Ca3Ag2Sn2As4 (P-3m1) was studied in SCAN, where its density of states within about 0.4 eV of the Fermi level equals 0.141 states/eV per atom. CGeSi3 (C2/m) was studied in MACE-MPA-0 (machine-learned potential), where its formation energy equals 0.29 eV per atom. Within r2SCAN, Ti3Sn (Cmcm) (+3.38% shear strain between [100] and [010]) is found to have a density of states within about 0.2 eV of the Fermi level of 0.932 states/eV per atom, an energy relative to the unstrained cell of 2.151 meV/atom and a shear stress of 1.009 GPa. Within HSE06, NaLi2Rh3Se6 (R-3) is found to have a formation energy of -0.93 eV per atom.